{"compound": "rhombohedral Fe-Ni-Au compound FeNi2Au", "space_group": "R-3m", "system": "under biaxial strain of -1.5% in the (0001) plane", "method": "EAM (force field)", "mean atomic volume [Å3/atom]": 12.7}
{"compound": "RhNiP", "space_group": "P4/nmm", "method": "PBEsol+DMFT", "largest lasting magnetic moment of any d shell in the paramagnetic regime [μ_B]": 0.018, "largest equal-time local magnetic moment of any d shell [μ_B]": 1.186, "m*/m_band": 1.143}
{"compound": "tetragonal niobium manganese antimonide (NbMnSb)", "space_group": "P4/nmm", "method": "r²SCAN", "ΔH_f [eV/atom]": 0.05}
{"compound": "HfGeN2O", "space_group": "Cc", "system": "-1.5% biaxial strain in the (001) plane, other dimensions held", "method": "GW (G0W0 from r2SCAN)", "calculated lowest direct bandgap [eV]": 5.017}
{"compound": "rhombohedral strontium bismuth oxide (Sr3BiO6)", "space_group": "R-3", "method": "PBEsol", "ΔH_f [eV/atom]": -2.08}
{"compound": "Sr2Rh2Ni", "space_group": "Immm", "method": "r²SCAN", "remark": "doubtful: it includes the strain energy of another functional's geometry", "ΔH_f [eV/atom]": -0.17}
{"compound": "monoclinic PbSr4SeI2", "space_group": "P2/m", "method": "SevenNet-0 (machine-learned potential)", "remark": "doubtful: it relaxed to a cell whose proportions differ from the given one's by over 8%", "mean atomic volume [Å3/atom]": 38.9}
{"compound": "cubic barium titanate", "system": "[001]–[110] shear strain: +4.5%", "method": "WC", "calculated lowest direct bandgap [eV]": 1.660, "measured": "unstrained BaTiO3 (Pm-3m): band gap = 3.41 eV (thermal gap from high-temperature equilibrium conductivity (above 600 C), conductivity minimum vs PO2)"}
{"compound": "hexagonal cesium yttrium oxide (CsYO2)", "space_group": "P63/mmc", "system": "10 GPa", "method": "PBEsol", "cell length a [Å]": 3.412, "c-axis length [Å]": 12.99, "ρ [g/cc]": 6.437, "nearest-neighbor distance averaged over all atoms [Å]": 2.423, "mean distance between the cesium site and the 6 closest atoms [Å]": 2.904}
{"compound": "tetragonal silver bismuth selenide (Ag3BiSe4)", "space_group": "I-42m", "method": "PBEsol", "reflectivity R(λ = 589 nm) [%]": 29.79, "refractive index at 589 nm": 2.965, "imaginary refractive index (589 nm)": 1.081, "refractive index at 193 nm": 1.982, "imaginary refractive index (193 nm)": 1.825}
{"compound": "tetragonal calcium carbide (CaC2)", "space_group": "I4/mmm", "system": "6 GPa", "method": "HSE06", "calculated E_g [eV]": 2.05}
{"compound": "tetragonal Ta-Pd compound Ta3Pd2", "space_group": "I4/mmm", "system": "under biaxial strain of -3% in the (100) plane", "method": "EAM (force field)", "mean atomic volume [Å3/atom]": 17.0}
{"compound": "trigonal Mg5CdS5Se", "space_group": "P3m1", "method": "HSE06", "ΔH_f [eV/atom]": -1.39}
{"compound": "rhombohedral barium strontium zirconium oxide (BaSrZr2O6)", "space_group": "R3m", "system": "20 GPa", "method": "MS0", "remark": "doubtful: the cell's symmetry or starting geometry may have kept it from a lower structure", "calculated E_g [eV]": 4.05}
{"compound": "tetragonal Ni-Co compound NiCo3", "space_group": "P4/mmm", "method": "vdW-DF2", "net spin moment [Bohr magnetons per atom]": 1.41}
{"compound": "cubic strontium aluminum indium oxide (Sr6AlInO2)", "space_group": "Fm-3m", "system": "under biaxial strain of -0.75% in the (001) plane", "method": "r²SCAN", "mean atomic volume [Å3/atom]": 27.8}
{"compound": "MoRu6Co", "space_group": "Cmm2", "system": "-0.8% uniaxial strain along [010]", "method": "r²SCAN", "cell length a [Å]": 5.420, "cell parameter along the b axis [Å]": 8.438, "c-axis length [Å]": 4.673, "ρ [g/cc]": 11.83, "nearest-neighbor distance averaged over all atoms [Å]": 2.603, "d_min(Ru–first shell) [Å]": 2.592}
{"compound": "orthorhombic Ni-Au-Cu-Sn compound Ni3AuCu2Sn2", "space_group": "Amm2", "system": "+3% [001] uniaxial strain", "method": "r²SCAN", "electronic DOS in a window of about ±0.2 eV centered on the Fermi energy [states/eV per atom]": 0.530, "elastic strain energy [meV atom⁻¹]": 3.750, "applied uniaxial stress (σ > 0 for tension) [GPa]": 2.938}
{"compound": "SnGe5S3Te3", "space_group": "Cm", "method": "PET-OMat-S (machine-learned potential)", "lowest zone-centre optic mode frequency (negative when imaginary) [cm⁻¹]": 38.06}
{"compound": "B2 ruthenium aluminide", "method": "PET-OMAD-S (machine-learned potential)", "polycrystalline P-wave velocity [km/s]": 6.453, "shear sound speed (polycrystalline) [km/s]": 3.499, "Debye temperature from elastic wave velocities [K]": 492.4}
{"compound": "orthorhombic carbon dioxide (CO2)", "space_group": "Pbcn", "method": "HSE06+D3", "ρ [g/cc]": 1.551, "nearest-neighbor distance averaged over all atoms [Å]": 1.162, "c-axis length [Å]": 5.978, "closest interatomic contact involving carbon [Å]": 1.162, "measured": "CO2 (cubic, Pa-3): density = 1.56 g/cm³ (194 K)"}
{"compound": "trigonal Sr3Al3Ge2TaO14", "space_group": "P321", "method": "LDA", "electron band mass [m_e]": 0.45}
{"compound": "InAl3N2P2", "space_group": "P3m1", "method": "r²SCAN", "ΔH_f [eV/atom]": -0.55}
{"compound": "trigonal chromium molybdenum vanadium nitride (Cr2MoVN4)", "space_group": "P3m1", "system": "ordered, space group P3m1, 4% unlike pairs", "method": "AM05", "calculated E_g [eV]": 0.00}